Computed values

We ran LC-ωPBE-D3(BJ)/SMD//B3LYP-D4 on the aqueous cleavage of the Si-O bond of Si(OH)3-OGe(OH)3 (a cluster model of SiGe's oxide) by HO2⁻ (keeping its O-O bond) (3 additional explicit H₂O, etchant at 1 mol L⁻¹, associative reaction path) (remark: this method missed its lab check) and found that its effective activation Gibbs energy at 25 °C (maximum rise above the lowest preceding minimum, reactants included) is 57.5 kJ mol⁻¹ and its log10 of the Eyring rate constant per bond (s⁻¹) at 25 °C and 1 M etchant is 2.7.

When Si-N bond breaking by H2O (H3PO4-assisted, aqueous, Si3N4 cluster model SiF3-NHSi(NH2)3) (3 additional explicit H₂O, etchant at 1 mol L⁻¹, associative reaction path) is calculated with ωB97M-V/C-PCM//B3LYP-D4 (remark: this method missed its lab check; ωB97M-V's Si-N barriers are far below those from measured etch rates), the effective activation Gibbs energy at 25 °C (maximum rise above the lowest preceding minimum, reactants included) is 28.0 kJ mol⁻¹ and the log10 of the Eyring rate constant per bond (s⁻¹) at 25 °C and 1 M etchant is 7.9.

When aqueous In-N scission with HF2⁻ as the etching species (In(OH)2(H2O)-NHIn(OH)2(H2O) cluster for InN) (microsolvated by 3 additional H2O, etchant at 1 M, associative route (new group binds the metal first), not the lowest identified) is calculated with LC-ωPBE-D3(BJ)/SMD//B3LYP-D4 (remark: this method missed its lab check; the metal has fewer neighbors than in many solids, so may react far more easily than its film; the metal may hold too few waters; ωB97M-V's barriers on metals are below measured ones; forms with a further bridge, which can be much lower, were left out), the effective activation Gibbs energy at 25 °C (maximum rise above the lowest preceding minimum, reactants included) is 67.4 kJ mol⁻¹.

When Si–Si backbond rupture by NH2O⁻ in an aqueous medium at a Si(100) site modeled as SiH(OH)-Si on an edge of a Si10 cage with H termination (3 additional explicit H₂O, etchant at 1 mol L⁻¹, associative reaction path) is calculated with ωB97M-V/C-PCM//B3LYP-D4 (remark: this method missed its lab check), the effective activation Gibbs energy at 25 °C (maximum rise above the lowest preceding minimum, reactants included) is 41.4 kJ mol⁻¹ and the log10 of the Eyring rate constant per bond (s⁻¹) at 25 °C and 1 M etchant is 5.5.

We ran r2SCAN-D4/SMD//B3LYP-D4 on water attack on cluster-modeled V2O5 (VO(OH)2-OVO(OH)2) with V-O bond rupture in aqueous solution (neat H₂O, hydrolytic route, 3 added explicit H₂O) (remark: this method missed its lab check; the metal has fewer neighbors than in many solids, so may react far more easily than its film; the metal may hold too few waters; ωB97M-V's barriers on metals are below measured ones; forms with a further bridge, which can be much lower, were left out) and found that its effective activation Gibbs energy at 25 °C (maximum rise above the lowest preceding minimum, reactants included) is 48.3 kJ mol⁻¹ and its base-10 logarithm of the per-bond Eyring rate (s⁻¹) in neat water at 25 °C is 4.3.

We ran PBE0-D3(BJ)/SMD//B3LYP-D4 on the oxidative reaction of CH3C(O)OOH with the Ge–Ge linkage of Ge(OH)2F–GeH3 (a molecular model of germanium) in aqueous medium (3 additional explicit water molecules, 1 M etchant, stepwise oxidation) (remark: this method missed its lab check; ωB97M-V's barriers for Ge and SiGe are far above those from measured etch rates) and found that its effective activation Gibbs energy at 25 °C (maximum rise above the lowest preceding minimum, reactants included) is 95.0 kJ mol⁻¹ and its log10 of the Eyring rate constant per bond (s⁻¹) at 25 °C and 1 M etchant is -3.9.

When the aqueous oxidation of the Si-Si bond of SiH2-SiH2 in the ring SiH2(SiH2)4 (a cluster model of amorphous silicon) by H2O2 (3 additional explicit water molecules, 1 M etchant, stepwise oxidation) is calculated with LC-ωPBE-D3(BJ)/SMD//B3LYP-D4 (remark: this method missed its lab check), the effective activation Gibbs energy at 25 °C (maximum rise above the lowest preceding minimum, reactants included) is 153.4 kJ mol⁻¹ and the log10 of the Eyring rate constant per bond (s⁻¹) at 25 °C and 1 M etchant is -14.1.

We ran r2SCAN-D4/SMD//B3LYP-D4 on aqueous Si-O bond rupture in the Si(OH)3-OSi(NH2)3 cluster model of Si oxynitride with HF2⁻ as the etching species (3 additional explicit H₂O, etchant at 1 mol L⁻¹, associative reaction path) (remark: this method missed its lab check) and found that its effective activation Gibbs energy at 25 °C (maximum rise above the lowest preceding minimum, reactants included) is 46.7 kJ mol⁻¹ and its log10 of the Eyring rate constant per bond (s⁻¹) at 25 °C and 1 M etchant is 4.6.

We ran PBE0-D3(BJ)/SMD//B3LYP-D4 on the aqueous cleavage of the Si-Sb bond of Si(OH)3-SbH2 (a cluster model of antimony-doped silicon) by HF (3 extra explicit H2O, [etchant] = 1 M, associative alternative to the lowest pathway found) (remark: this method missed its lab check) and found that its effective activation Gibbs energy at 25 °C (maximum rise above the lowest preceding minimum, reactants included) is 54.1 kJ mol⁻¹.

We ran LC-ωPBE-D3(BJ)/SMD//B3LYP-D4 on F⁻-induced In–O bond scission in the In2O3 model cluster InCl2(H2O)-OIn(OH)2(H2O) in water (microsolvated by 3 additional H2O, etchant at 1 M, associative route (new group binds the metal first), not the lowest identified) (remark: this method missed its lab check; the metal has fewer neighbors than in many solids, so may react far more easily than its film; the metal may hold too few waters; ωB97M-V's barriers on metals are below measured ones; forms with a further bridge, which can be much lower, were left out) and found that its effective activation Gibbs energy at 25 °C (maximum rise above the lowest preceding minimum, reactants included) is 52.2 kJ mol⁻¹.

We ran ωB97M-V/SMD//B3LYP-D4 on the aqueous cleavage of the Si-Si bond of Si(OH)3-SiF3 (a cluster model of silicon) by F⁻ (3 further explicit waters, etchant at 1 mol/L, associative path) (remark: this method missed its lab check) and found that its effective activation Gibbs energy at 25 °C (maximum rise above the lowest preceding minimum, reactants included) is 22.7 kJ mol⁻¹, its log10 of the Eyring rate constant per bond (s⁻¹) at 25 °C and 1 M etchant is 8.8 and its log_10 of the per-bond second-order Eyring rate constant (M⁻¹ s⁻¹) at 25 °C in the dilute limit is 8.8.

When the aqueous oxidation of the Si-H bond of Si-H at a corner of a ten-atom cage cut from silicon and capped with H, as on a (111) face (a cluster model of silicon) by H2O2 (3 further explicit waters, etchant at 1 mol/L, an alternative to the lowest path found, one-step oxidation) is calculated with ωB97M-V/SMD//B3LYP-D4 (remark: this method missed its lab check), the effective activation Gibbs energy at 25 °C (maximum rise above the lowest preceding minimum, reactants included) is 150.2 kJ mol⁻¹.